1. hexagonal GaN, P_N-F_N associate, charge +1, spin 1/2, about C1 symmetry, nucleus: P with 4 Ga at 2.22 to 2.25 Å, part of the defect, 2.23 Å from the atom with the most spin: r2SCAN on HSE06 geometries (remark: this charge is never the stable one) net spin on the atom (in its Voronoi cell) 0.026 electrons
2. W diffusion along the Σ13 (31-40)[0001] symmetric tilt grain boundary in hcp Ru: RPBE (remark: the same calculation in r2SCAN missed its lab check; may depend on the cell's width) activation energy in the easiest direction minus the bulk's -2.08 eV, activation energy in the easiest direction minus the bulk's, plus the segregation energy -2.37 eV
3. aqueous conversion of [Au(C3H2O4)2]⁻ (square planar, singlet, ligand bound by 4 carboxyl O) to [Au(C3H2O4)(C3H3O4)(OH)]⁻ (square planar, singlet, ligand bound by 3 carboxyl O, protonated at carboxyl O), balanced by liquid water; ligand, in any protonation state: malonate: r2SCAN-D4/SMD//B3LYP-D4 with no outer waters (remark: not checked against measurements) standard Gibbs energy change at 25 °C 9.9 kJ/mol
4. Si-I, Zn_Si-Bi_Si associate, energetically preferred configuration in each charge state: hybrid DFT (HSE06) transition level above valence band (0/-1) 0.30 eV, pressure coefficient of the transition level's height above the valence band (0/-1) -4 meV/GPa, pressure coefficient of the transition level's depth below the conduction band (0/-1) -14 meV/GPa
5. reaction SiF3* → SiF2* + F* on Si-terminated ZrSi2(021) (axes c < a < b): r2SCAN+rVV10//rev-vdW-DF2 (remark: not checked against measurements) reaction energy (each species adsorbed separately) 0.04 eV
6. reaction Ir(C2H4)2(acac)* → Ir(C2H4)2* + acac* on Ir(211) precovered with 6.6 CH3 per nm², 1.82 nm² cell, acac: acetylacetonate: rev-vdW-DF2 (remark: this method missed its lab check on clean surfaces' barriers; the barrier may be far too high, as the path may not begin at the reactant's lowest pose; DFT didn't follow the whole path) activation barrier from the adsorbed reactant 0.83 eV
7. the reaction CH2CHCHCH2* → CH2CHCHCH* + H* on Hf/N-terminated HfN(100): optB88-vdW//rev-vdW-DF2 (remark: not checked against measurements) reaction energy (each species adsorbed separately) 0.74 eV
8. gaseous YBr3, name: yttrium tribromide: binary-encounter-Bethe (BEB) theory on G0W0 levels//ωB97X-D3(BJ) (remark: not checked against measurements) peak total electron-impact ionization cross section 17.3 Å², electron energy at the peak of the ionization cross section 60 eV